Simulation summary

At the PBEsol level, TaW3Rh2 (space group Cmmm) (remark: without LO-TO splitting) shows an ω_max(Γ) of 234 cm⁻¹.
According to r2SCAN, Cs2Cd2SSe2 (space group C2/m) (-1% isotropic strain within the (100) plane) (remark: without LO-TO splitting) has an ω_max(Γ) of 335 cm⁻¹.
According to SevenNet-0 (machine-learned potential), Cd2ZnTe3 (space group P3m1) (+0.5% isotropic strain within the (0001) plane) (remark: without LO-TO splitting) has an ω_max(Γ) of 157 cm⁻¹.
At the optB86b-vdW level, L21 MnCo2Sb (remark: without LO-TO splitting) shows an ω_max(Γ) of 232 cm⁻¹.
At the PBEsol level, In6AlAs6Sb (space group R3m) (remark: without LO-TO splitting) shows an ω_max(Γ) of 344 cm⁻¹.
According to r2SCAN, MoN2 (space group P63/mmc) (remark: without LO-TO splitting) has an ω_max(Γ) of 1128 cm⁻¹.
At the r2SCAN level, In2PAs (space group Pmn21) (remark: without LO-TO splitting) shows an ω_max(Γ) of 319 cm⁻¹.
At the r2SCAN level, PtAg4Sn (space group C2/m) (remark: without LO-TO splitting) shows an ω_max(Γ) of 176 cm⁻¹.